DFT results

sigma-5 (310)[001] symmetric tilt grain boundary in fcc Cu with Ar impurity, replacing Cu at the most open boundary site, coverage of one solute atom per 0.81 nm²; DFT (r2SCAN) (remark: this method missed its lab check); segregation energy from a substitutional site in bulk Cu (negative if bound) -1.70 eV